Simulation summary

NH₃* → NH₂* + H* on the Mo/N-terminated β-Mo₂N(001) surface by harmonic transition-state theory on r2SCAN+rVV10//rev-vdW-DF2 (remark: the same calculation in rev-vdW-DF2 missed its lab check on barriers) → lg(k_rev/s⁻¹) at 300 °C, site-normalised, unit coverages 1.3, log10 of the probability of reaction per surface impingement from the gas at 300 °C -0.4
splitting of Mo(C₆H₆)(CO)* into co-products Mo(C₆H₆)* and CO* on the (110) face of molybdenum by harmonic transition-state theory on optB88-vdW//rev-vdW-DF2 (remark: the same calculation in rev-vdW-DF2 missed its lab check on barriers; an earlier saddle may be higher) → lg(k_rev/s⁻¹) at 300 °C, site-normalised, unit coverages 12.2